Calculated properties

- Y3Cu2Al7 in No. 166: DFT (r2SCAN) magnetic moment 0.00 μB/atom